optB88-vdW gives the (10-10) surface of Sc-Pd-In compound Sc<sub>3</sub>Pd<sub>2</sub>In<sub>3</sub> (space group #189) (12.8 Å slab) (remark: doubtful: it includes the strain energy of another functional's geometry) a surface energy of 1.5 J/m2.